Compound, Symmetry, Theory, Result
CrRhSbO₆, "P4₂nm, tetragonal", r2SCAN+U shifted to the HSE06 gap, long-wavelength refractive index 3.14; optical permittivity ε_opt 9.83; real refractive index (589 nm) 2.04; birefringence Δn at long wavelengths 0.102; birefringence at 589 nm 0.028; direct absorption onset at α = 1 μm⁻¹ 1.38 eV
CsNdF₄, "P4/mmm, tetragonal", r2SCAN shifted to the HSE06 gap, long-wavelength refractive index 1.52; optical permittivity ε_opt 2.32; real refractive index (589 nm) 1.53; birefringence Δn at long wavelengths 0.012; birefringence at 589 nm 0.012; Abbe coefficient 88
NaScSiO₄, "Pnma, orthorhombic", r2SCAN shifted to the HSE06 gap, long-wavelength refractive index 1.71; optical permittivity ε_opt 2.93; real refractive index (589 nm) 1.73; birefringence Δn at long wavelengths 0.039; birefringence at 589 nm 0.042; Abbe coefficient 52
CrTiTaO₆, "P3̄1c, trigonal", r2SCAN+U shifted to the HSE06 gap, long-wavelength refractive index 2.31; optical permittivity ε_opt 5.35; real refractive index (589 nm) 2.40; birefringence Δn at long wavelengths 0.159; birefringence at 589 nm 0.174; Abbe coefficient 19